barium calcium copper silicide (BaCaCu2Si2) (No. 164) by GGA-PBEsol => near-Fermi-level density of states (DOS, window half-width ≈ 0.2 eV) 0.696 states/eV per atom, GH 28.89 GPa, polycrystalline Young's modulus (Hill) 74.95 GPa, elastic tensor component C11 113.1 GPa, elastic tensor component C12 58.39 GPa, elastic tensor component C13 40.00 GPa
sodium plutonium oxide (Na3PuO4) (No. 69), W atom occupying a Pu lattice site, substitution level 1/4 by GGA-PBEsol (remark: doubtful) => substitutional energy 2.54 eV
AsSb3Zr5 (No. 193), P atom occupying a Sb lattice site, substitution level 1/12 by HSE => near-Fermi-level density of states (DOS, window half-width ≈ 0.4 eV) 0.436 states/eV per atom
GaIn3Se3Te (No. 6), sheet, 2L by r2SCAN+rVV10 (remark: doubtful) => ionisation energy 5.41 eV
indium aluminum arsenide (In5Al3As8) (No. 8), Zn atom occupying an Al lattice site (site 2 of 3), substitution level 1/6 by SevenNet-0 (machine-learned potential) => substitutional energy 0.42 eV
Sb4Se3Te3, Si atom occupying a Sb lattice site (site 2 of 4) in a sheet, substitution level 1/8 by HSE => theoretical widest band gap in the vicinity of the Fermi level 0.214 eV, theoretical HOMO-LUMO gap 0.214 eV, total spin moment per cell 1 Bohr magnetons, highest spin moment of any atom 0.160 Bohr magnetons
AsLaNRu (No. 129) by r2SCAN+D3(BJ)-ATM => near-Fermi-level density of states (DOS, window half-width ≈ 0.4 eV) 0.389 states/eV per atom
TiNb3Ir4Co4 (Imm2) by SevenNet-0 (machine-learned potential) => largest normal-mode wavenumber at the simulation cell's Brillouin-zone center 171.7 cm⁻¹, alloy formation enthalpy from the P63/mmc parent compounds NbIrCo and TiIrCo -5.457 meV per atom
Cs4Pb2Cl4IBr3 (Amm2) by GGA-PBEsol => ΔHf -1.62 eV/atom
Mn2IrAl (F-43m), (110) surface, 8.3 Å film by r²SCAN => work function φ 4.55 eV
Rh3Cu5 (Cmmm) by GGA-PBEsol (remark: doubtful) => net spin moment 0.14 μ_B/atom
intermetallic WPd12Sn3 (No. 123), neutral Pd-site vacancy (site 3 of 5), 32-atom host supercell by r²SCAN => average outward breathing displacement of the defect's nearest neighbours -0.019 Å, maximum change in position of a host atom 0.048 Å